Calculated properties

When a Bi2O2Se(100) slab (#15) (film thickness 12.4 Å) is calculated with HISS+SOC (remark: doubtful: it includes the strain energy of another functional's geometry), the surface energy is 0.1 J/m².
When the (11-20) surface of Y2AuCuSi2 (P-6m2) (4.2 Å film) is calculated with PET-MAD-S 1.6 (machine-learned potential), the surface energy is 1.5 J/m².
We ran DFT-r2SCAN on the (001) surface of HfFeGe (P4/nmm) (12.4 Å film) and found that its surface energy is 1.1 J/m².
When a 3R-YCuO2(10-10) slab (film thickness 6.1 Å) is calculated with DFT-r2SCAN (remark: doubtful: it includes the strain energy of another functional's geometry), the surface energy is 1.7 J/m².
When a Hf2S(11-20) slab (#194) (film thickness 10.0 Å) is calculated with r2SCAN+SOC (remark: doubtful: it includes the strain energy of another functional's geometry), the surface energy is 2.0 J/m².
We ran DFT-r2SCAN on a Sc4BBi2(001) slab (#139) (film thickness 7.5 Å) and found that its surface energy is 0.5 J/m².
When a NaLiZnSe2(001) slab (#12) (film thickness 7.9 Å) is calculated with DFT-PBEsol, the surface energy is 0.3 J/m².
When a Mo2P3As(010) slab (#8) (film thickness 4.7 Å) is calculated with BEEF-vdW (remark: doubtful: it includes the strain energy of another functional's geometry), the surface energy is 2.1 J/m².
When an Ag2Al(100) slab (#129) (film thickness 5.7 Å) is calculated with EAM (force field), the surface energy is 1.0 J/m².
We ran BEEF-vdW on a Ru3CoNiAl5(110) slab (#99) (film thickness 6.3 Å) (remark: doubtful: it includes the strain energy of another functional's geometry) and found that its surface energy is 2.2 J/m².
We ran DFT (LDA) on the (10-10) surface of MgAgCl3 (P-31m) (17.0 Å film) (remark: doubtful: it includes the strain energy of another functional's geometry) and found that its surface energy is 0.5 J/m².
When the (101) surface of HfTaGe (P4/nmm) (10.2 Å film) is calculated with PET-MAD-S 1.6 (machine-learned potential), the surface energy is 2.8 J/m².